Computed values

Zn on Si's site in α-quartz SiO2 (space group P3221) (net spin 0 μB at charge 0 and 1 μB at charge -1) was studied in HSE06 (remark: a lower electronic state was found; one vibration describes it poorly; such barriers missed their lab check, and real ones can be far lower), where its classical capture barrier from the configuration-coordinate curves (electron capture at charge 0) equals 0.01 eV.
a peroxide O-O bond arising from self-trapping of holes (net charge +2) in amorphous In-Ga-Zn-O with [In]:[Ga]:[Zn] = 4:1:1 (on atoms within a few Å of an O site at the top of the valence band, originally bonded to In at 2.05 Å, In at 2.11 Å, In at 2.15 Å) was studied in r2SCAN (remark: a learned potential made the glass; not checked against measurements, and a related check on crystals missed; one site in one model), where its transition level below conduction band (+2/0) equals 1.19 eV and its transition level above valence band (+2/0) equals 0.09 eV.
tetragonal (P42/nmc) Hf0.5Zr0.5O2 with Ce on 12.5% of the cation sites (stress-free, one quasi-random Hf14Zr14Ce4O64 cell) was studied in PBEsol (remark: not checked against measurements), where its mean optical permittivity equals 5.74.
Vacancy-trapped nitrogen in Mo (space group Im-3m, #229) (N next to 5 Mo, including the vacancy's formation, N taken from N2 gas) was studied in PBEsol on rescaled r2SCAN geometries (remark: not checked against measurements), where its solution energy (without zero-point energy) equals 1.32 eV and its solution energy (with zero-point energy from r2SCAN) equals 1.34 eV.
A Zr atom (bonded to 3 N and 5 C, and to O of the surface) of intact adsorbed ZrCp(NMe2)3 on a-HfO2 (6.7 OH/nm²) (coverage 0.84 per nm²) was studied in r2SCAN ΔSCF on r2SCAN+rVV10 geometries (remark: not checked against measurements; one small patch, and a learned potential made the glass; a bond of the surface opens; less sure for a transition metal in a compound), where its core-level Zr 3d5/2 binding-energy shift (relative to Zr bonded to 3 N and 5 C in gaseous ZrCp(NMe2)3) equals -0.16 eV, its initial-state part of the Zr 3d5/2 shift (relative to Zr bonded to 3 N and 5 C in gaseous ZrCp(NMe2)3) equals 0.65 eV and its final-state (screening) part of the Zr 3d5/2 shift (relative to Zr bonded to 3 N and 5 C in gaseous ZrCp(NMe2)3) equals -0.81 eV.
the aqueous cleavage of the Si-O bond of Si(OH)2(O⁻)-OSiH3 (a cluster model of SiO2 in an alkali) by F⁻ (3 further explicit waters, etchant at 1 mol/L, associative path) was studied in ωB97M-V/C-PCM//B3LYP-D4 (remark: this method missed its lab check; continuum solvation is poor at so high a charge), where its Gibbs energy of the reactant complex relative to the separated reactants (25 °C) equals 1.5 kJ/mol, its Gibbs energy of the first transition state relative to the separated reactants (Si-F forms, 25 °C) equals 49.5 kJ/mol, its Gibbs energy of the intermediate relative to the separated reactants (adduct, 25 °C) equals 41.2 kJ/mol, its Gibbs energy of the second transition state relative to the separated reactants (Si-O breaks, 25 °C) equals 48.8 kJ/mol and its Gibbs energy of the product complex relative to the separated reactants (25 °C) equals 10.9 kJ/mol.
Within r2SCAN, an O atom (bonded to 2 In and 2 Zn; 2.76 Å from the defect) at an O vacancy (charge +2; the missing O was bonded to 2 In, 1 Ga and 1 Zn; nearest metals Zn at 2.2 Å, Ga at 2.4 Å, In at 2.4 Å, In at 2.6 Å and Zn at 3.5 Å) in amorphous In-Ga-Zn oxide (In:Ga:Zn = 2:1:1) (remark: such values missed their lab check; a learned potential made the glass) is found to have a quadrupole coupling C_Q of ¹⁷O of 1.71 MHz and a field-gradient asymmetry η of 0.50.
Within B2GP-PLYP-D3(BJ)//ωB97X-D3(BJ), the gas-phase ion-pair formation e⁻ + HfCl3(NSi2H6) → HfCl3⁻ + NSi2H6⁺ (rearranged) + e⁻ (remark: not checked against measurements) is found to have a thermochemical threshold energy at 0 K of 9.60 eV.
Within r2SCAN+rVV10, HfCl4 adsorbed on a full inhibitor layer of benzenethiol (bound by PhSH → C6H5* + S* + ½ H2; 2.0 per nm²), less one molecule per cell, on bare W(110) (1.48 nm² cell) (remark: not checked against measurements) is found to have a molecular adsorption energy (negative if bound) of -2.65 eV.
Within LAK + Boltzmann transport with a constant mean free path, LaMg2Ni (space group Cmcm, #63) (r2SCAN structure, axes a < c < b) (remark: not checked against measurements) is found to have a transverse orbital magnetoresistance Δρ/ρ (averaged over three axes, with field times mean free path at 100 T nm) of 3.5 %, a transverse orbital magnetoresistance Δρ/ρ (averaged over three axes, with field times mean free path at 1000 T nm) of 84 %, a longitudinal orbital magnetoresistance Δρ/ρ (averaged over three axes, with field times mean free path at 100 T nm) of 1.9 % and a longitudinal orbital magnetoresistance Δρ/ρ (averaged over three axes, with field times mean free path at 1000 T nm) of 31 %.
Within r2SCAN+rVV10, a freestanding (10-10)-oriented α-Al2O3 (corundum structure, R-3c) film 12 cation layers thick (indexed on a 4.8 × 4.8 × 13.0 Å cell, with 3 NH3 taken up on each face per 62 Å² cell) (remark: not checked against measurements) is found to have a mean bond length of O bound to 3 cations (at the surface) of 1.88 Å, a mean Bader charge of O bound to 3 cations (at the surface) of -1.64 e, a mean bond length of OH bound to 2 cations (at the surface) of 1.87 Å and a mean Bader charge of OH bound to 2 cations (at the surface) of -0.87 e.
Within r2SCAN+rVV10//rev-vdW-DF2, surface reaction Rh(CH3NC(CH3)NCH2)(CO)2* = Rh(CO)2* + CH3NC(CH3)NCH2* at Rh(111) (remark: this method puts whole depositions too far uphill; a bond is so stretched that an adsorbate may be little more than its pieces; a ligand is bound by another atom than usual; the slab's lower magnetic state isn't used) is found to have a reaction energy (each species adsorbed separately) of -0.20 eV.
Within r2SCAN, interstitial N (N_i) in wurtzite GaN (space group P63mc, #186) (net spin 1 μB at charge 0 and 0 μB at charge -1) is found to have a mass-weighted displacement ΔQ between the charge states (0/-1) of 1.38 amu^½ Å and a largest displacement of an atom between the charge states (0/-1) of 0.10 Å.
Within r2SCAN+rVV10, Si0.5Ge0.5(100)-(2×1), with one H on each dimer atom, after replacing 6.5 H per nm² by F (1.23 nm² cell) (remark: a rebuilt layer, which a real surface needn't reach; one random arrangement of the alloy; this method missed its lab check on level shifts) is found to have a shift of the vacuum level from the unmodified surface (against the potential deep in the slab) of 1.09 eV.
MeOH adsorbed on Si(111), with one CH3 on each top Si atom (coverage 0.87 per nm², intact) was studied in r2SCAN+rVV10 (remark: not checked against measurements), where its adsorption energy (negative if bound) equals -0.20 eV.
Within r2SCAN+rVV10, one HF molecule in amorphous SiO2 with one OH group to six Si (modelled as Si36O75H6) (at one cell's bottleneck, in a ring of 13 Si and 13 O atoms, centred 2.08 Å from the nearest atom of the undisturbed glass, closest contact H to O 1.59 Å) (remark: not checked against measurements; the glass is a bond-switching model) is found to have a barrier to permeation (highest point of the easiest path through the glass, relative to the free gas) of -0.04 eV, a barrier to diffusion (highest point of the easiest path through the glass, relative to the lowest site) of 0.63 eV and a zero-point correction to the barrier to permeation of 0.08 eV.
Within LAK on r2SCAN geometries, an O atom (bonded to 1 In, 2 Ga and 1 Zn at 1.86 to 2.23 Å) in InGaZnO4 (amorphous, quench rate = 3 K/ps) (defect-free, quenched sample 7) (remark: such values missed their lab check; a learned potential made the glass; the sign means little, as η is near 1) is found to have a quadrupole coupling C_Q of ¹⁷O of 2.98 MHz.
Within PBEsol on r2SCAN geometries, the Ru vacancy at the top of the slip by 1/3[1-100] on (0001) in Ru (space group P63/mmc) (remark: not checked against measurements; the reference site may not be converged) is found to have a segregation energy (on the site nearest the fault plane, negative if bound) of -0.610 eV.
Within r2SCAN, an O atom (bonded to 3 In; 3.11 Å from the defect) at an O vacancy holding one H (charge -1; as H on metal; the missing O was bonded to 2 In and 1 Ga; nearest metals In at 1.8 Å, In at 2.1 Å, Ga at 2.1 Å, In at 3.7 Å and Ga at 3.7 Å) in amorphous In-Ga mixed oxide with a molar In-to-Ga ratio of 1:1 (remark: such values missed their lab check; a learned potential made the glass; metals trap two of the electrons, and in HSE06 such forms are almost never as stable as charge +1) is found to have a quadrupole coupling C_Q of ¹⁷O of 5.59 MHz and a field-gradient asymmetry η of 0.54.
the aqueous equilibrium [Zr(C2H4NO2)(OH)3(H2O)] + C2H5NO2 ⇌ [Zr(C2H4NO2)2(OH)2(H2O)] + H2O (ligand, in any protonation state: glycinate) was studied in LC-ωPBE-D3(BJ)/SMD//B3LYP-D4 with no outer waters (remark: not checked against measurements, and ωB97M-V/SMD's mean absolute error on binding constants is 8.1 log units), where its log10 of the equilibrium constant at 25 °C equals 3.2.
CaSi2 (space group R-3m, #166) (0.2 at.% excess Ca) was studied in PBEsol + dilute-defect thermodynamics (remark: the same calculation in r2SCAN missed its lab check on diffusion in compounds; a lower path may exist; may not be converged with the cell's size), where its effective activation energy at 300 °C of diffusion by the Ca antisite-vacancy pair, formation plus migration (along c) equals 4.11 eV.
Within HSE06-D3(BJ)//r2SCAN+rVV10, the reaction C4H10O3P* + H2O → BuPO3H2 + OH* at a full inhibitor layer of butylphosphonic acid (bound by BuPO3H2 + OH* → PC4H10O3* + H2O; 4.5 per nm²) on hydroxylated monoclinic ZrO2(-111), with 4.5 bridging OH per nm² (1.33 nm² cell) (remark: r2SCAN+rVV10 missed its lab check on layers' densities and losses; a higher saddle may lie on the way; the reference surface relaxed to a lower form) is found to have an activation barrier (from the adsorbed state) of 0.81 eV and a transition-state energy (relative to the separated reactants) of 0.47 eV.
Cu (space group Fm-3m, #225) (in tension along [110], other stresses relaxed) was studied in r2SCAN, where its volume change (at 10% tensile strain) equals 1.5 %.
a single Bi adatom on Co(0001) (unreacted with the surface) was studied in r2SCAN+rVV10 (remark: this method missed its lab check), where its binding energy against the free atom (positive if bound) equals 3.57 eV.
An O–Mg defect pair (O_N–Mg_Si) in beta-Si3N4 (space group P63/m, #176) (charge 0, spin 1/2, on the N site with 3 Si at a mean 1.74 Å, about C1 symmetry, nucleus: N with 3 Si at 1.74 to 1.76 Å, 2.79 Å from the atom with the most spin) was studied in r2SCAN on HSE06 geometries (remark: in a test radical the isotropic part was over 25% off the all-electron value), where its isotropic ¹⁴N hyperfine coupling a equals 8.59 MHz and its axial ¹⁴N hyperfine coupling b (A∥ = a + 2b) equals 4.96 MHz.
solid Zr(C9H16NO2)2(NEt2)2 (C9H16NO2 has SMILES COCCCN=C(C)C=C(C)[O-]) (molecular crystal, space group C2/c, 2 formula units per primitive cell) was studied in r2SCAN-D4//rev-vdW-DF2 (remark: the same calculation in rev-vdW-DF2 missed its lab check on differences between like compounds), where its static sublimation energy (no vibrations) equals 141.9 kJ/mol, its sublimation enthalpy at 298 K (estimated as the static energy minus 2RT) equals 137.0 kJ/mol and its D4 dispersion part of the static sublimation energy equals 100.8 kJ/mol.
One NH3 molecule in a-SiCN:H with 21 at.% H (modeled as Si46N32C26H28) (at one cell's bottleneck, in a ring of 9 Si, 3 C and 6 N atoms, centred 1.9 Å from the nearest atom of the undisturbed glass, closest contact H to H 1.66 Å) was studied in PBE0-D3(BJ) on r2SCAN+rVV10 geometries (remark: not checked against measurements; the glass is a bond-switching model; for the intact gas, which may also react with the glass), where its barrier to permeation (highest point of the easiest path through the glass, relative to the free gas) equals 1.07 eV and its barrier to diffusion (highest point of the easiest path through the glass, relative to the lowest site) equals 1.78 eV.
an adlayer of CH3 on Si-terminated NbSi2(10-12) (1.53 nm² cell) was studied in optB88-vdW//rev-vdW-DF2 (remark: not checked against measurements; the surface itself rearranges; at best metastable in rev-vdW-DF2; may be far too high, as forms that rebuild the surface were set aside), where its mean adsorption energy per adsorbate (negative if bound) (11.1 per nm²) equals -1.79 eV and its mean adsorption energy per adsorbate (negative if bound) (11.7 per nm²) equals -1.66 eV.
The reaction Mo(C6H6)2 → Mo(C6H6)* + C6H6 on amorphous Ta2O5 with 4.7 OH per nm² (1.27 nm² cell) was studied in optB88-vdW//r2SCAN+rVV10 (remark: not checked against measurements; a structure isn't fully relaxed; one patch of a glass that a learned potential made; the slab has a lower form), where its reaction energy (from the separated reactants to the separated products) equals 1.50 eV and its reaction energy (from the separated reactants to the separated products, with the surface annealed) equals 0.93 eV.
interstitial H near the a-Al2O3/a-InGaZnO4 interface (0.4 Å into the amorphous InGaZnO4 from interface 2, bonded to 1 O at charge +1, bonded to 1 In at charge -1) was studied in HSE06 (remark: one site in one model), where its net spin moment (charge state +1) equals 0.00 μB, its length of the H atom's shortest bond, to O (charge state +1) equals 0.967 Å and its intrinsic atomic orbital (IAO) charge of the H atom (charge state +1) equals 0.38 e.
Within DD-r2SCAN, antisite Al on the As sublattice (Al_As) in cubic AlAs (in its lowest form at each charge) (remark: not checked against measurements) is found to have a transition level above valence band (+1/0) of 0.84 eV, a pressure coefficient of the transition level's height above the valence band (+1/0) of -2 meV/GPa and a pressure coefficient of the transition level's depth below the conduction band (+1/0) of -16 meV/GPa.
the Σ13 (510)[001] symmetric tilt grain boundary in fluorite NiSi2 was studied in r2SCAN (remark: a lower structure may exist), where its radius of the largest interstitial hole, to the nearest nucleus equals 2.58 Å.